Compound	Case	Theory	Remark	Result
single O2 molecule in an interstitial position in amorphous InGaZnO4 cooled from the melt at 270 K/ps	site beside a cavity, triplet O2 when q = 0, metal-bonded through only one O, O–In bond length 2.52 Å	HSE06 (relaxed in HSE06)	a learned potential made the glass; not checked against measurements, and a related check on crystals missed; one site in one model	correlation energy U 0.51 eV
interstitial H near the interface of nitrided SiO2 on 4H-SiC(11-20)	5.3 Å into the 4H-SiC from interface 2, bonded to 1 C + 1 Si at charge +1, bonded to 4 Si at charge -1	TASK	one site in one model; its depth differs with its charge; the same calculation in HSE06 missed its lab check	effective electron correlation energy, U_eff, of the defect in charge state 0 -1.50 eV
SiO2 on a Si(110) substrate (model #2)	Si dangling bond (backed by three Si, a centre of the Pb family) near the interface, 1.2 angstroms inside the silicon from interface 1	HISS	one site in one model; the same calculation in HSE06 failed its lab check	effective electron correlation energy, U_eff, of the defect in charge state 0 1.16 eV